gas-phase dissociative ionization e⁻ + AsMe2(OiPr) → AsMe2 + OiPr⁺ (rearranged) + 2 e⁻ | PBE0-D3(BJ)//ωB97X-D3(BJ) (remark: not checked against measurements) | thermochemical threshold at 0 K: 8.62 eV
the gas-phase dissociative electron attachment e⁻ + Co(CO)2(NO)(thf) → Co(CO)(NO)(thf)⁻ (as loosely held pieces) + CO, thf: tetrahydrofuran | B2GP-PLYP-D3(BJ)//ωB97X-D3(BJ) (remark: not checked against measurements) | thermochemical threshold at 0 K: 0.55 eV
the gas-phase dissociative ionization e⁻ + BPhCl2 → BCl2⁺ + Ph + 2 e⁻ | r2SCAN-D4//ωB97X-D3(BJ) (remark: not checked against measurements) | thermochemical threshold at 0 K: 12.21 eV
gas-phase dissociative ionization e⁻ + LaPhCl2 → LaPhCl + Cl⁺ + 2 e⁻ | r2SCAN-D4//ωB97X-D3(BJ) (remark: not checked against measurements) | thermochemical threshold at 0 K: 18.33 eV
gas-phase ion-pair formation e⁻ + GaMe2(OAc) → GaMe(OAc)⁺ + CH3⁻ + e⁻ | CCSD(T)//ωB97X-D3(BJ) (remark: not checked against measurements) | thermochemical threshold at 0 K: 9.68 eV
gas-phase dissociative ionization e⁻ + PtCl2(PMe3) → PtCl2⁺ + PMe3 + 2 e⁻ | B2GP-PLYP-D3(BJ)//ωB97X-D3(BJ) (remark: not checked against measurements) | thermochemical threshold at 0 K: 13.81 eV
gas-phase dissociative electron attachment e⁻ + SbH2(NHtBu) → SbH2 + NHtBu⁻ | ωB97M-V//ωB97X-D3(BJ) (remark: not checked against measurements) | thermochemical threshold at 0 K: 1.58 eV
the gas-phase dissociative electron attachment e⁻ + SbCl3(SMe2) → SbCl2(SMe2) + Cl⁻ | B2GP-PLYP-D3(BJ)//ωB97X-D3(BJ) (remark: not checked against measurements) | thermochemical threshold at 0 K: -0.11 eV
gas-phase dissociative ionization e⁻ + La(SiMe3)Cl2 → La(SiMe3)Cl⁺ (rearranged) + Cl + 2 e⁻ | PBE0-D3(BJ)//ωB97X-D3(BJ) (remark: not checked against measurements) | thermochemical threshold at 0 K: 10.53 eV
the gas-phase ion-pair formation e⁻ + SiCl2(NMe2)2 → SiCl2(NMe2)⁻ + NMe2⁺ (rearranged) + e⁻ | ωB97M-V//ωB97X-D3(BJ) (remark: not checked against measurements) | thermochemical threshold at 0 K: 7.61 eV
gas-phase ion-pair formation e⁻ + WCl4(OiPr)2 → WCl3(OiPr)2⁺ + Cl⁻ + e⁻ | B2GP-PLYP-D3(BJ)//ωB97X-D3(BJ) (remark: not checked against measurements) | thermochemical threshold at 0 K: 6.20 eV
the gas-phase dissociative electron attachment e⁻ + SiPhCl3 → SiCl3 + Ph⁻ | CCSD(T)//ωB97X-D3(BJ) (remark: not checked against measurements) | thermochemical threshold at 0 K: 3.33 eV
gas-phase dissociative electron attachment e⁻ + V(NtBu)Br3 → VBr3⁻ + NtBu | PBE0-D3(BJ)//ωB97X-D3(BJ) (remark: not checked against measurements; the double hybrid and the other functionals disagree) | thermochemical threshold at 0 K: 0.58 eV
gas-phase dissociative ionization e⁻ + VEt3(OH) → VEt2(OH) + C2H5⁺ + 2 e⁻ | r2SCAN-D4//ωB97X-D3(BJ) (remark: not checked against measurements) | thermochemical threshold at 0 K: 10.34 eV
PCl2⁻ formation through loss of neutral NiPr2 in DEA to gaseous PCl2(NiPr2) | B2GP-PLYP-D3(BJ)//ωB97X-D3(BJ) (remark: not checked against measurements) | thermochemical threshold at 0 K: 1.57 eV
the gas-phase ion-pair formation e⁻ + PMe2(NiPr2) → PMe(NiPr2)⁺ + CH3⁻ + e⁻ | r2SCAN-D4//ωB97X-D3(BJ) (remark: not checked against measurements) | thermochemical threshold at 0 K: 8.80 eV
gas-phase dissociative electron attachment e⁻ + SnMe3(NiPr2) → SnMe3 + NiPr2⁻ | ωB97M-V//ωB97X-D3(BJ) (remark: not checked against measurements) | thermochemical threshold at 0 K: 1.95 eV
the gas-phase dissociative electron attachment e⁻ + Mn(allyl)2 → Mn(allyl) + allyl⁻ | CCSD(T)//ωB97X-D3(BJ) (remark: not checked against measurements; some of this molecule's thresholds have a large triples correction; a ground state's spin is unsure) | thermochemical threshold at 0 K: 1.73 eV
gas-phase dissociative electron attachment e⁻ + WCl4(OiPr)2 → WCl4(OiPr) + OiPr⁻ | ωB97M-V//ωB97X-D3(BJ) (remark: not checked against measurements) | thermochemical threshold at 0 K: 1.07 eV
gas-phase dissociative electron attachment e⁻ + MnCp(C2Me2)(CO) → MnCp(CO)⁻ + MeC≡CMe, C2Me2: 2-butyne | B2GP-PLYP-D3(BJ)//ωB97X-D3(BJ) (remark: not checked against measurements; a ground state's spin is unsure; spin-contaminated) | thermochemical threshold at 0 K: 0.84 eV
gas-phase dissociative ionization e⁻ + SnCl2(NMe2) → SnCl2 + NMe2⁺ (rearranged) + 2 e⁻ | r2SCAN-D4//ωB97X-D3(BJ) (remark: not checked against measurements) | thermochemical threshold at 0 K: 7.08 eV
the gas-phase dissociative ionization e⁻ + W(CO)4(NMe3) → W(CO)4⁺ + NMe3 + 2 e⁻ | r2SCAN-D4//ωB97X-D3(BJ) (remark: not checked against measurements) | thermochemical threshold at 0 K: 10.12 eV
gas-phase dissociative ionization e⁻ + Y(iPr)Cl2 → Y(iPr)Cl + Cl⁺ + 2 e⁻ | r2SCAN-D4//ωB97X-D3(BJ) (remark: not checked against measurements) | thermochemical threshold at 0 K: 18.40 eV
gas-phase dissociative electron attachment e⁻ + InCl2(hfac) → InCl(hfac) + Cl⁻, hfac: hexafluoroacetylacetonato | ωB97M-V//ωB97X-D3(BJ) (remark: not checked against measurements) | thermochemical threshold at 0 K: 0.30 eV
F⁻ production by DEA to gas-phase OsF5 with OsF4 as the neutral fragment | CCSD(T)//ωB97X-D3(BJ) (remark: not checked against measurements; a ground state's spin is unsure) | thermochemical threshold at 0 K: -0.34 eV
gas-phase ion-pair formation e⁻ + Ge(dmae)2 → Ge(dmae)⁺ + dmae⁻ + e⁻, dmae: 2-dimethylaminoethoxo | PBE0-D3(BJ)//ωB97X-D3(BJ) (remark: not checked against measurements) | thermochemical threshold at 0 K: 7.60 eV
the gas-phase dissociative ionization e⁻ + Se(NH2)(NEt2) → Se(NEt2) + NH2⁺ + 2 e⁻ | PBE0-D3(BJ)//ωB97X-D3(BJ) (remark: not checked against measurements) | thermochemical threshold at 0 K: 13.21 eV
gas-phase dissociative ionization e⁻ + Zr(NH2)2(NMe2) → Zr(NH2)2 + NMe2⁺ (rearranged) + 2 e⁻ | PBE0-D3(BJ)//ωB97X-D3(BJ) (remark: not checked against measurements; a ground state's spin is unsure) | thermochemical threshold at 0 K: 9.84 eV
gas-phase dissociative ionization e⁻ + CoCp(CO)(CNMe) → CoCp(CNMe) + CO⁺ + 2 e⁻, CNMe: methyl isocyanide | PBE0-D3(BJ)//ωB97X-D3(BJ) (remark: not checked against measurements) | thermochemical threshold at 0 K: 15.30 eV
the gas-phase ion-pair formation e⁻ + V(OH)(OEt)3 → V(OEt)3⁺ + OH⁻ + e⁻ | ωB97M-V//ωB97X-D3(BJ) (remark: not checked against measurements) | thermochemical threshold at 0 K: 8.73 eV
gas-phase dissociative ionization e⁻ + AlF3(PMe3) → AlF3 + PMe3⁺ + 2 e⁻ | CCSD(T)//ωB97X-D3(BJ) (remark: not checked against measurements) | thermochemical threshold at 0 K: 9.32 eV
the gas-phase dissociative electron attachment e⁻ + ScCl3(thf) → ScCl2(thf) + Cl⁻, thf: tetrahydrofuran | B2GP-PLYP-D3(BJ)//ωB97X-D3(BJ) (remark: not checked against measurements) | thermochemical threshold at 0 K: 1.86 eV